DFT results

When stumpflite (PtSb) is calculated with GGA-PBE, the elastic constant C13 is 89.38 GPa, the elastic constant C33 is 227.3 GPa, the elastic constant C44 is 26.09 GPa, the Poisson's ratio (Hill average) is 0.382, the longitudinal speed of sound in a polycrystal is 3.688 km/s and the transverse speed of sound in a polycrystal is 1.614 km/s.
When MgLa4P4O in P-43m is calculated with GGA-PBEsol, the formation energy is -1.55 eV/atom.
We ran GGA-PBEsol on CdFeSe2 in Cm (+4.5% shear strain between [001] and [010]) and found that its largest spin moment on one atom is 2.959 μB, its energy relative to the unstrained cell is 1.972 meV/atom and its shear stress is 0.611 GPa.
When CsCl-type AgLa in Pm-3m ((001) in-plane biaxial strain of +2%) is calculated with GGA-PBEsol (remark: without LO-TO splitting), the highest zone-center phonon is 104 cm-1.
We ran LDA (VWN) on B2 AuY and found that its density of states within about 0.2 eV of the Fermi level is 0.616 states/eV per atom and its mean Fermi velocity is 6.050 10⁵ m/s.
We ran GGA-PBEsol on the barium hafnium titanium oxide Ba3HfTi2O9 in Cmmm (remark: without LO-TO splitting) and found that its highest zone-center phonon is 755 cm-1.
When Ga4Se3S in P3m1 is calculated with r2SCAN+D3(BJ), the volume is 23.7 Å³/atom.
When In6PAs2Sb3 in Cm ((100) in-plane biaxial strain of +0.5%) is calculated with r²SCAN, the lattice constant a is 5.857 Å, the lattice constant b is 5.890 Å, the lattice constant c is 18.38 Å, the density is 6.470 g/cm³, the mean distance to the nearest neighbour is 2.782 Å and the shortest distance from In to its first shell of neighbours is 2.647 Å.